[hybrid DFT (HSE06)] LaZrN₂ in R-3m, no. 166, neutral vacant N site, 28 atoms per supercell: density of states within about 0.4 eV of the Fermi level = 0.244 states/eV per atom
[DFT-PBEsol] Rh₄CuAl₃ in Pmmm, no. 47, Pt atom occupying a Rh lattice site (next to 8 Al and 6 Rh), on 1 of 16 sublattice sites: substitution energy = -0.04 eV
[DFT (r2SCAN)] Nb₁₀Mo in C2/m, no. 12: lattice constant a = 13.47 Å, lattice constant b = 4.643 Å, lattice constant c = 7.195 Å
[DFT (r2SCAN)] GaSF in P3m1, no. 156, ultrathin sheet, number of layers: 2 (remark: doubtful): electron affinity = 3.25 eV
[HISS] ZrTi6Sn4 in R-3m: density of states within about 0.4 eV of the Fermi level = 0.672 states/eV per atom
[MS0] ordered W₀.₅Mo₂.₅Al in P-4m2, no. 115, neutral vacant Mo site (site 1 of 2), 32 atoms per supercell: density of states within about 0.4 eV of the Fermi level = 0.507 states/eV per atom
[DFT (r2SCAN)] LaTl₂BiSe₄ in P2/m, no. 10, neutral vacant Bi site, 32 atoms per supercell (remark: doubtful: the moment doesn't fit the electron count, so bands are partly filled on this k-mesh): net spin moment of the cell = 0.666 μB, largest spin moment on one atom = 0.093 μB
[r2SCAN+rVV10] Sc₂MnRh₅B₂ in P4/mbm, no. 127, Cr atom occupying a Mn lattice site, on 1 of 4 sublattice sites (remark: not the ground state): density of states within about 0.4 eV of the Fermi level = 0.392 states/eV per atom, spin polarisation near the Fermi level = 33.73 %, net spin moment of the cell = 15.62 μB, largest spin moment on one atom = 4.030 μB